Computed values

r2SCAN+rVV10 run on As4CdSi2Zn [I-4, #82] finished: incompressibility = 75 GPa
r²SCAN run on YZnGe [P63/mmc] finished: atomic volume = 20.1 A^3/atom